Simulation summary

Formula & Space group & Functional & Remark & Mixing enthalpy with respect to Fm$\bar{3}$m CdO and Fm$\bar{3}$m CdS [meV per atom] \\
\hline
Cd4SO3 & Pm-3m & PBEsol & doubtful: the cell and its end members may not have kept one structure & 141.8 \\